Ba2Y2Ge2O in No. 139, S_O center, 1 in 5
functional: SevenNet-l3i5+D3(BJ) (machine-learned potential)
substitutional energy: 2.18 eV

NaAg2TlSe2 in P-3m1, Br substituting for Se, 1 in 18
functional: PET-OMAD-S (machine-learned potential)
substitutional energy: -0.32 eV

Pt6Ni5Al in C2/m, Ir substituting for Pt (next to 1 Al, 7 Ni and 4 Pt), 16.7% Ir
functional: DFT (LDA)
density of states N(E) averaged over approximately EF ± 0.4 eV: 1.493 states/eV per atom
DOS spin polarization near EF: -8.60 %
total magnetic moment per cell: 1.391 μ_B
maximum site-projected spin moment: 0.316 μ_B

lanthanum disilicate in No. 1, N_O center (site 11 of 14), 1 in 28
functional: SevenNet-0 (machine-learned potential)
substitutional energy: 5.18 eV

Mg2ZnN2 (110) surface in No. 139, 6.6 Å film
functional: r2SCAN+D3(BJ)-ATM
calculated smallest direct gap: 1.448 eV

MnRh2S4 in No. 141, Ni_Mn center, 1 in 4
functional: DFT-PBEsol
total magnetic moment per cell: 3 μ_B
maximum site-projected spin moment: 3.476 μ_B

CdAl2SnO6 in No. 146, neutral V_Sn center, 40-atom cell, from the pure elements
functional: DFT-r2SCAN
defect formation energy: 10.38 eV

MgNi2 in Fd-3m, Mn substituting for Ni, 1 in 16
functional: DFT-r2SCAN
remark: doubtful
total magnetic moment per cell: 4.761 μ_B